Simulation summary

We ran HISS on Zr8C4N [R-3m] and found that its theoretical energy gap is 0.00 eV.
We ran r2SCAN+D3(BJ) on the (11-20) surface of RbScTe2 [P63/mmc] (8.5 Å film) and found that its theoretical energy gap is 1.61 eV.
We ran AM05 on the scandium indium nitride Sc₃InN₄ [C2/c, #15] and found that its theoretical energy gap is 0.99 eV.
When a (100)-oriented Na₂ZnSiSe₄ surface [I-4, #82] (13.3 Å film) is calculated with PBEsol, the theoretical energy gap is 2.22 eV.
When a (001)-oriented surface of hafnium chromium nitride Hf₂CrN₃ [I4/mmm, #139] (13.1 Å film) is calculated with HSE06, the theoretical energy gap is 0.00 eV.
We ran PBEsol+D3(BJ) on the (110) surface of MgSnBi2 [I-42d] (7.1 Å film) (remark: doubtful: the gap is so narrow that the bands may be crossed or inverted) and found that its theoretical energy gap is 0.12 eV.
We ran vdW-DF-cx on the hafnium oxide Hf₂O [Pnnm, #58] and found that its theoretical energy gap is 0.00 eV.
When metallic silver (Ag) [Cmcm, #63] is calculated with mBEEF, the theoretical energy gap is 0.00 eV. As measured, Ag (Fm-3m) has a band gap of 0 eV (a metal, no gap).